beryllium-doped GaAlAs2 (P-4m2) containing 6.8×10²⁰ cm⁻³ of substitutional Be_Al (6.25% of that sublattice), ordered alloy, neutral dopants in a periodic supercell, undoped r2SCAN lattice parameters, without SOC by TASK on r²SCAN geometries (remark: not checked against measurements) → impurity scattering potential for holes (rms matrix element times cell volume) at q = 0.55 Å⁻¹ and 0.21 eV from the valence band edge 9 eV Å³
Ge(100)-(2×1):H with one H per dimer atom, etch step (*Ge)2(*GeH)Ge(OCH3) + HCl(g) → (*Ge)2GeCl(OCH3) + *GeH2 (HCl breaking the Ge-Ge dimer bond), computational cell spanning 1.28 nm² in the surface plane by transition-state theory on r²SCAN+rVV10 (remark: this method missed its lab check on barriers) → log10(r/s⁻¹) for barrier crossing per vacant site from the gas at 1 Torr and 25 °C -13.0, log10(r/s⁻¹) for barrier crossing per vacant site from the gas at 1 Torr and 250 °C -6.1, log10(r/s⁻¹) for barrier crossing per vacant site from the gas at 1 Torr and 600 °C -2.2
glassy MgSiO3, one He atom, at one cell's bottleneck, in a ring of 3 Mg, 1 Si and 4 O atoms, centred 2.02 Å from the nearest atom of the undisturbed glass, closest contact He to O 2.15 Å by PBE0-D3(BJ) on r²SCAN+rVV10 geometries (remark: not checked against measurements; a learned potential made the glass) → percolation barrier for permeation through the glass, measured from the free gas 0.75 eV, migration energy Em (deepest site to the peak of the lowest-barrier path across the glass) 0.73 eV
the gas-phase abstraction Al(CH3CH(CH3)O)(CH3)2 + NH2 → Al(CH3CH(CH3)O)(CH2)(CH3) + NH3 by transition-state theory with Eckart tunneling on PW6B95-D3(BJ)//ωB97X-D3(BJ) (remark: overstated, as the saddle lies below the reactants) → log₁₀ of the rate coefficient in cm³ molecule⁻¹ s⁻¹ at 100 °C in the high-pressure limit -11.1, log₁₀ of the rate coefficient in cm³ molecule⁻¹ s⁻¹ at 200 °C in the high-pressure limit -11.7, log₁₀ of the rate coefficient in cm³ molecule⁻¹ s⁻¹ at 300 °C in the high-pressure limit -12.1, log₁₀ of the rate coefficient in cm³ molecule⁻¹ s⁻¹ at 400 °C in the high-pressure limit -12.3
4H-silicon carbide (space group P6_3mc), silicon on the carbon site complexed with a substitutional magnesium impurity at the silicon site, on the quasi-cubic site of C and the quasi-cubic site of Si, net spin 0 μB at charge 0 and 1 μB at charge -1 by DD-r²SCAN + one-dimensional multiphonon theory with HSE06 coupling (remark: other routes probably dominate; such values missed their lab check badly, and real capture can be far faster) → hole capture cross section by direct multiphonon emission at 300 K for the defect in charge state -1 1e-21 cm²
a-Al2O3 with F (reconstructed), one impact of a neutral 25 eV H atom, normal incidence, aimed 0.1 Å from the highest Al atom, on a line passing 0.84 Å from an F 1.3 Å above the top and 0.10 Å from an Al at the top, slab at 0 K, at the moment of greatest force on the projectile by r²SCAN molecular dynamics (remark: one trajectory, not a mean; a learned potential made the glass) → force on the incident particle 78.4 eV/Å, d(projectile–nearest Al) 0.74 Å, height of the topmost host atom minus that of the projectile -0.67 Å, E_kin of the projectile 2.90 eV
hexagonal gallium nitride, gallium vacancy defect complexed with a substitutional boron impurity at the gallium site, charge -2, C1 symmetry, local vibrational mode: the 2nd highest of 5 found about its light atoms, in a phonon gap by HSE06 at r²SCAN's lattice (remark: its lab check passed, but had no case like this; the defect has a further local mode, which wasn't calculated) → vibrational frequency in the harmonic approximation 478 cm-1
ordered Hf0.5Zr0.5O2 (space group Pc), substitutional chromium impurity at the hafnium site, polar orthorhombic phase, Hf and Zr in alternate (001) planes, charge -2, spin 2, about C1 symmetry, nucleus: Zr with 7 O at 2.05 to 2.24 Å, 3.39 Å from the atom with the most spin by hybrid DFT (HSE06) (remark: hardly checked against measurements for such a metal; the isotropic part lacks core polarization) → axial hyperfine parameter b of ⁹¹Zr (defined by A∥ = a + 2b) -0.19 MHz
surface reaction Ni(CH2CHCH2)2(a) → Ni(CH2CHCH2)(a) + CH2CHCH2(a) on Si-terminated NiSi2(111) with I preadsorbed at 5.2 atoms nm⁻², 1.15 nm² of surface per periodic cell by harmonic transition-state theory on rev-vdW-DF2 (remark: this method missed its lab check on clean surfaces' barriers; may be too fast, as any rise to the separated fragments isn't counted) → log10 k_fwd (s⁻¹) at 200 °C 11.2, log10 k_fwd (s⁻¹) at 300 °C 11.6, log10 k_fwd (s⁻¹) at 400 °C 11.9, log10 of the reactive sticking coefficient at 300 °C, neglecting site blocking by the layer 0.0
α-quartz GeO2 (space group P3121), F on O's site next to Y on Ge's site, charge +1, spin 1/2, about C1 symmetry, nucleus: Ge with 4 O at 1.71 to 1.77 Å, 4.03 Å from the atom with the most spin by DD-PBE0 on HSE06 geometries (remark: the isotropic part lacks core polarization) → a_iso(⁷³Ge) 0.59 MHz, uniaxial part (A∥ − A_iso)/2 of the Ge-73 hyperfine tensor -0.05 MHz
H2O2* → 2 OH* on O-precovered Rh(111) (11.9 O/nm²), 1.01 nm² of surface per periodic cell by r²SCAN+rVV10//rev-vdW-DF2 (remark: the same calculation in rev-vdW-DF2 missed its lab check on clean surfaces' barriers; the energy of spin polarization is rev-vdW-DF2's; any barrier to entering the layer is left out; the slab's lower magnetic state isn't used) → Ea,app (from the gas-phase reactant) -0.30 eV
cubic yttrium oxide (space group Ia-3), substitutional titanium impurity at the yttrium site, charge +2, spin 1/2, on the Y site with 6 O at a mean 2.28 Å, about C1 symmetry, nucleus: O with 1 Ti at 1.94 Å and 3 Y at 2.41 to 2.51 Å, 2.98 Å from the atom with the most spin by r²SCAN on HSE06 geometries (remark: in a test radical the isotropic part was over 25% off the all-electron value) → ¹⁷O hyperfine coupling (Axx + Ayy + Azz)/3 -6.08 MHz, ¹⁷O dipolar hyperfine coupling T (A∥ = a_iso + 2T) -6.31 MHz
MgF2(110), reaction Mg(OiPr)* + F* + iPrOH(g) → Mg(OiPr)2* + HF(g) at a top Mg atom (originally bonded to 5 F), 1.58 nm² cell by RPBE//r²SCAN+rVV10 (remark: not checked against measurements; a state may be metastable) → reaction energy for uptake of the ligand 1.91 eV
α-quartz SiO2 (space group P3221), Sn on Si's site next to interstitial Cu, charge 0, spin 1/2, about C1 symmetry, nucleus: Cu with 3 O at 1.97 to 2.05 Å, part of the defect, 3.0 Å from the atom with the most spin by hybrid DFT (HSE06) (remark: not checked against measurements; this charge is never the stable one) → ⁶³Cu quadrupole coupling constant CQ -62.1 MHz, asymmetry parameter η 0.18
a-InGaO (In:Ga = 2:1), O atom (bonded to 4 In; 3.74 Å from the defect) at an O vacancy (charge +2; the missing O was bonded to 2 In and 1 Ga; nearest metals Ga at 1.9 Å, In at 2.5 Å, In at 2.8 Å, In at 3.2 Å and In at 3.6 Å) by HSE06 on r²SCAN geometries (remark: such values missed their lab check; a learned potential made the glass; includes a lasting rearrangement of the glass) → oxygen-17 quadrupolar coupling C_Q -2.44 MHz
amorphous indium gallium zinc oxide with an atomic ratio of In:Ga:Zn = 4:1:1, O atom (bonded to 3 In at 2.09 to 2.11 Å), defect-free, melt-quenched sample 5 by r²SCAN with semicore states (remark: such values missed their lab check; a learned potential made the glass) → oxygen-17 quadrupolar coupling C_Q 4.55 MHz
the reaction SiFI2* → SiFI* + I* on Si-terminated HfSi(210) (axes b < c < a) by optB88-vdW//rev-vdW-DF2 (remark: the same calculation in rev-vdW-DF2 missed its lab check) → barrier height from the adsorbed reactant to the transition state 0.08 eV
amorphous indium gallium zinc oxide with an atomic ratio of In:Ga:Zn = 2:3:1, Ga atom (bonded to 5 O; 3.65 Å from the defect) at interstitial H (charge +1; as a hydroxyl; nearest metals Ga at 2.5 Å, Zn at 2.6 Å, Zn at 2.8 Å, In at 2.9 Å and In at 2.9 Å) by HSE06 on r²SCAN geometries (remark: such values missed their lab check; a learned potential made the glass) → gallium-71 quadrupolar coupling C_Q -11.2 MHz
additional boron atom in the amorphous MoN matrix, starting positions at the largest voids, after relaxation, mean over sites by DFT (r2SCAN) (remark: a learned potential made the glass) → net atomic charge of B at its resting site from Bader analysis 1.69 e, VB(B), relaxed site 3.5 Å3, atomic magnetic moment of B at a local energy minimum 0 μ_B, nearest-neighbour distance from B at its equilibrium position 1.48 Å
rearranged form of bare C54-TiSi2(001), after adsorbing 0.6 S per nm², removal of one surface atom as Ti(g), 1.57 nm² cell by rev-vdW-DF2//r²SCAN+rVV10 (remark: not checked against measurements; a rebuilt layer, which a real surface needn't reach; an upper bound) → E_removal (easiest site found, any ligands from the surface) 7.88 eV
amorphous Al3O3N, reaction Al-O + NH3 → Al-NH2 + H-O of one molecule with one Al-O bond, at one 1.98 Å bond picked as typical, with the attacked Al bonded to 3 O and 2 N, and the leaving O to 3 Al at angles of 88° and 123° to the bond by rev-vdW-DF2 on r²SCAN+rVV10 geometries (remark: not checked against measurements; a learned potential made the glass; other bonds change too; the search is unsure in glasses with a metal) → encounter complex energy relative to the infinitely separated molecule and glass 3.11 eV
clean Cu(111), ordered monolayer of the alcohol C10H5F17O (R-OH → RO* + ½ H2, R = 1H,1H,2H,2H-perfluorodecyl), packing density 3.64 molecules/nm², 2 per supercell by BEEF-vdW on rev-vdW-DF2 geometries (remark: not checked against measurements) → SAM formation energy per molecule vs the unfunctionalized surface and gas-phase precursor (negative if exothermic) -0.78 eV, work function of the bare surface 4.97 eV
ferroelectric LiTaO3 (space group R3c), Au on Li's site by DFT (r2SCAN) → d_min(Au–O), q = +4 2.00 Å, off-center displacement of Au (charge state +4) 0.26 Å, d_min(Au–O), q = +3 2.03 Å, off-center displacement of Au (charge state +3) 0.19 Å, d_min(Au–O), q = 0 2.16 Å, off-center displacement of Au (charge state 0) 0.65 Å
hafnon (hafnium silicate), substitutional iridium impurity at the silicon site by DD-RSH-CAM → full width at half maximum of the emission band at 300 K for hole capture at charge -1 0.68 eV